DyPdSb (space group P6_3mc) by r²SCAN => interband imaginary permittivity ε″ at 0.5 eV 9.3, interband imaginary permittivity ε″ at 0.75 eV 13, interband imaginary permittivity ε″ at 1 eV 11, interband imaginary permittivity ε″ at 1.25 eV 9.6, interband imaginary permittivity ε″ at 1.5 eV 8.5, interband imaginary permittivity ε″ at 2 eV 13
Mn4Co8GeSi3 (space group R-3m) by r²SCAN => Mn 3d contribution to N(E_F) in states per eV per Mn atom 0.32, Co 3d contribution to N(E_F) in states per eV per Co atom 0.25, Ge 4s contribution to N(E_F) in states per eV per Ge atom 0.021, Ge 4p contribution to N(E_F) in states per eV per Ge atom 0.15, Si 3p contribution to N(E_F) in states per eV per Si atom 0.15
TmMoO4F (space group P2_1/c) by HSE06 (remark: 4f levels left out) => calculated lowest direct bandgap 5.36 eV
InMo3Se3 (space group P63/m) by r2SCAN+rVV10 (remark: metallic, and in good metals electrons carry most of the heat) => bulk-to-shear modulus ratio 1.83, longitudinal speed of sound 3.37 km s⁻¹, shear sound velocity 1.89 km s⁻¹, v_m 2.11 km s⁻¹, Debye temperature (Θ_D) 224 K, amorphous limit of the lattice thermal conductivity 0.51 W/mK
CaYAgSe3 (space group P21/m) by r²SCAN => E_g (r2SCAN, no SOC) 1.13 eV
Li2Ba2PuO6 (space group R-3m) by r2SCAN+U => E_above_hull 30 meV per atom, density ρ 6.47 g/cm3
Pr2Rh3Ge5 (space group Ibam) by r²SCAN => μ_net without 4f moments 0.00 μB per formula unit
La6Sb3TeSe2 (space group C2/m) by r2SCAN+rVV10 => ΔH_f -1.83 eV/atom
Ti2Ni2Cu (space group P4/mbm) by r²SCAN => interband imaginary permittivity ε″ at 3 eV 18, interband imaginary permittivity ε″ at 5 eV 8.5
Ti3NiZn2 (space group P4mm) by r²SCAN => shortest Ti–Ni bond length 2.54 Å, shortest Ni–Zn bond length 2.57 Å, shortest Ti–Zn bond length 2.64 Å
Ti2Sn (space group P6_3/mmc) by r²SCAN => shortest Ti–Sn bond length 2.73 Å, nearest-neighbour Ti–Ti distance 2.81 Å
YNi4Pt (space group Cmmm) by r²SCAN => N(E_F) including spin-orbit coupling 0.70 per eV per atom, E_coh (SOC) 5.05 eV/atom